Computed values

r²SCAN+rVV10 predicts that Mg-doped monoclinic HfO2 (P21/c) with Mg on 6.25% of cation sites and charge-compensating vacancies on 3.12% of O sites (film constrained in plane to the (001) net of the polar phase, biaxially strained by -2%, own lowest-energy orientation, alloy modeled by one Hf30Mg2O62 SQS) has a Mg effective coordination number of 5.7, a mean bond length at Mg sites of 2.084 Å, a Hf effective coordination number of 6.5, a mean bond length at Hf sites of 2.101 Å, an O effective coordination number of 3.4 and a mean bond length at O sites of 2.101 Å. HSE06 on r²SCAN+rVV10 geometries gives a Pca2_1 ZrO2 (100) slab in vacuum (3 cation layers) (polar c axis, bare surfaces) (remark: not checked against measurements; it may have no barrier to the lower form; only metastable) a surface energy γ (mean of both faces) of 1.77 J m-2, an E − E(bulk monoclinic P21/c) of 1009.4 meV per cation and an absolute vacuum-level difference between the two surfaces of 0.27 eV. PBEsol on HSE06 geometries gives the Ti–N complex (Ti_Hf–N_i) in monoclinic hafnium oxide (charge +2, spin 1/2, about C1 symmetry, nucleus: O with 4 Hf at 2.08 to 2.26 Å, 2.46 Å from the atom with the most spin) a ¹⁷O hyperfine coupling (A_xx + A_yy + A_zz)/3 of -10.8 MHz, an anisotropic part b of the ¹⁷O hyperfine interaction (A∥ = a_iso + 2b) of -3.18 MHz, an eQV_zz/h at the ¹⁷O nucleus of -1.07 MHz and a Voronoi spin population of the atom of 0.019 electrons. PBEsol ΔSCF on r²SCAN+rVV10 geometries gives a surface Al atom (bonded to 7 Al, and to F of the adsorbate; 0.3 Å above the adsorbate-free surface's top heavy atom) beside intact adsorbed WF6 on bare Al(111) (coverage 0.91 per nm²) (remark: its lab check passed, but had no case like this; partly dissociated, with a bond stretched by over 18%; at best metastable, as a reacted form is lower) an E_B(Al 2p3/2) (E_F = 0, calibrated to one experimental line) of 73.23 eV and an Al 2p3/2 chemical shift referenced to the substrate's own Al 2p3/2 line of 0.58 eV. r²SCAN+rVV10 gives a loss peak (mostly the O-H stretch of weakly hydrogen-bonded OH bonded to Si) in the infrared difference spectrum (after less before, reacting groups only, field normal to the surface, 20 cm-1 line width) of the step Hf-O-H* + AlMe3 → Hf-O-AlMe2* + CH4 (earlier: HfCl4 binds at O-H and loses Cl as HCl, then H2O replaces the grafted group's Cl with OH, releasing HCl (three times)) on hydroxylated (101) face of α-cristobalite SiO2 with 4.9 OH nm⁻² present as single silanols (computational cell 1.6 nm² in area) (remark: such values missed their lab check in r2SCAN+rVV10; the product may have lower forms) a wave number (harmonic) of 3678 1/cm. r2SCAN gives an In atom (with a share of the trapped electrons; neighbours O at 2.08, 2.15, 2.37 and 2.37 Å; nearest metal In at 2.86 Å; 4.79 Å from the defect) at interstitial H (charge -1; as a hydroxyl; nearest metals Ga at 2.5 Å, Ga at 2.5 Å, Ga at 2.5 Å, Ga at 2.6 Å and In at 2.8 Å) in amorphous oxide of In and Ga in the atomic ratio 1:2 (remark: such values missed their lab check, which had only other elements; a learned potential made the glass; metals trap two of the electrons, and in HSE06 such forms are almost never as stable as charge +1; includes a lasting rearrangement of the glass) an indium-115 quadrupolar coupling C_Q of -344 MHz and an EFG asymmetry parameter η of 0.40. ωB97X-D3(BJ) predicts that the activated complex in the gas-phase protolytic reaction between GeCl2(OCH3)2 and CH3OH that yields GeCl(OCH3)3 and HCl (singlet reaction channel) has an imaginary frequency ν‡ (absolute value) of 190 1/cm and a Hirshfeld group charge Q of the atoms originating from the first reactant of -0.19 e. r²SCAN+rVV10 gives a tetragonal P4mm BaTiO3(001) ferroelectric capacitor with Pt(001) electrodes under short-circuit boundary conditions (17 cation planes, BaO-terminated, fcc Pt strained to the film, abrupt single-domain model, Ca in place of all the outermost cations at the top interface, polarized away from the top interface) (remark: the same calculation in HSE06 missed its lab check) an n-type Schottky barrier with polarisation pointing away from the interface of 0.91 eV, an n-type Schottky barrier with polarisation pointing towards the interface of 1.13 eV, a hole barrier height for polarization directed away from the interface of 1.32 eV and a hole Schottky barrier height with polarization pointing toward the interface of 1.10 eV. ωB97M-V//r²SCAN+rVV10 predicts that the ligand transfer Cl* + HI → I* + HCl, which hands I to a top La atom (originally bonded to 8 Cl) on LaCl3(10-10) (1.96 nm² cell) (remark: not checked against measurements) has a ΔE_ads before reaction (negative if bound) of -0.49 eV, a ΔE (separated reactants → separated products) of 0.14 eV, a reaction energy from the separated reactants to the adsorbed products, before desorption of -0.25 eV, a ΔE_des of the gaseous product of 0.39 eV and a ΔE_rxn (separated reactants → separated products, lowest-energy surface configuration found) of -0.06 eV. rev-vdW-DF2 on r²SCAN+rVV10 geometries predicts that the reaction Sn-O + H2 → Sn-H + H-O of one molecule with one Sn-O bond in ZnSnO3 (amorphous) (a single bond of length 1.96 Å selected for low TS energy, target Sn bound to 5 O, departing O bound to 2 Zn plus 1 Sn at 104° and 124° from the bond) (remark: not checked against measurements; a learned potential made the glass; the search is unsure in glasses with a metal; the energy may include a settling of the glass) has an insertion energy of the intact molecule from the gas phase to a site beside the bond in the empty glass of 0.71 eV. r2SCAN gives the Cl–N complex (Cl_S–N_S) in 2H-molybdenum disulfide (2H polytype, experimental lattice constants, charge state 0) a mean Bader charge on 3 Mo atoms at 1.8 Å from the defect centre of 1.42 e, a mean Bader charge on 5 S atoms at 3.4 Å from the defect centre of -0.64 e, a mean Bader charge on 6 S atoms at 3.7 Å from the defect centre of -0.62 e and a mean Bader charge on 5 Mo atoms at 4.9 Å from the defect centre of 1.25 e. rev-vdW-DF2 gives an ordered monolayer of the amine C12H27N (R-NH2 → RNH2*, R = dodecyl) on clean rutile SnO2(110) slab (remark: not checked against measurements; sensitive to the slab's thickness; a small difference, which magnifies errors; at one density or more, not every molecule is bonded to the surface) a ΔE_rxn per additional molecule for a coverage change from 3.11 to 4.66 nm⁻² (exothermic if negative) of -1.3 eV.